DFT results

Li3EuMnN3 (R-3, No. 148) by r2SCAN -> distance between the nearest manganese and nitrogen atoms 1.78 angstrom, distance between the nearest lithium and nitrogen atoms 2.03 angstrom, distance between the nearest europium and nitrogen atoms 2.53 angstrom
La3Rh4Ge2 (C2/m, No. 12) by r2SCAN -> Fermi-level DOS projected onto La 5d orbitals (per eV per La atom) 0.46, Fermi-level DOS projected onto La 4f orbitals (per eV per La atom) 0.062, Fermi-level DOS projected onto Rh 4d orbitals (per eV per Rh atom) 0.37, Fermi-level DOS projected onto Ge 4s orbitals (per eV per Ge atom) 0.035, Fermi-level DOS projected onto Ge 4p orbitals (per eV per Ge atom) 0.32
CaMgSi (P-62m, No. 189) by r2SCAN -> modulus of rigidity (G) 47.0 GPa, E-modulus 109 GPa, Poisson's ratio 0.16, ρ_calc 2.26 g/cc, bulk modulus (K) 53.4 GPa, elastic anisotropy (universal index) 0.02
SrCaAgSn (F-43m, No. 216) by r2SCAN -> imaginary part of the interband dielectric function at 0.5 eV 7.8, imaginary part of the interband dielectric function at 0.75 eV 34, imaginary part of the interband dielectric function at 1 eV 11, imaginary part of the interband dielectric function at 1.25 eV 11, imaginary part of the interband dielectric function at 1.5 eV 17, imaginary part of the interband dielectric function at 2 eV 15